## Zr3IrRhAuZn3 (P3), Fe replacing Ir (Fe_Ir), site fraction 1/6
r²SCAN results
density of states within about 0.4 eV of the Fermi level: 0.598 states/eV per atom

## UCu2Si2 (I4/mmm), Sr replacing U (Sr_U), site fraction 1/5
PBEsol results
density of states within about 0.4 eV of the Fermi level: 1.134 states/eV per atom
spin polarisation near the Fermi level: 69.21 %
net spin moment of the cell: 8.8 μB
largest spin moment on one atom: 1.903 μB

## Bi4Sb2S2Te7 (P1), sheet, 2 layers
r²SCAN+D3(BJ) results
remark: doubtful
electron affinity: 4.85 eV

## Al2AsSb (010) surface (R-3m), slab thickness = 7.6 Å
optB88-vdW results
work function: 4.87 eV

## ZrF4, neutral F vacancy in a sheet, 40-atom cell
HSEsol results
electron affinity: 3.47 eV

## Ti2Sn2SSe7 (P3m1), neutral interstitial Se (Se_i), 36-atom host supercell
optB86b-vdW results
remark: doubtful: the cells may differ in a second way, such as a distortion that only some of them made, so their differences needn't come from the stated change
calculated gap between filled and empty levels: 0.000 eV

## Sr2CaAu (010) surface (Pnma), slab thickness = 5.2 Å
v2-sregTM results
density of states within about 0.2 eV of the Fermi level: 0.989 states/eV per atom

## LaInO (100) surface (P4/nmm), slab thickness = 10.1 Å
r²SCAN results
surface energy: 0.62 J/m²

## D019 TiAl3
MGGAC results
density of states within about 0.4 eV of the Fermi level: 0.480 states/eV per atom

## TaW4Si10 (I4/mmm), Re replacing W (Re_W) (site 1 of 2), 25% Re doping
r²SCAN+SOC results
density of states within about 0.4 eV of the Fermi level: 0.207 states/eV per atom

## Ti7WSn2C4P2 (P3m1), middle impurity pair
PET-OMAD-S (machine-learned potential) results
interaction energy of the pair (negative for attraction): 0.040 eV

## MnCoZn2 (I4/mmm)
PBEsol+SOC results
density of states within about 0.2 eV of the Fermi level: 0.496 states/eV per atom
largest spin moment on one atom: 3.306 μB
largest orbital moment on one atom, in size: 0.073 μB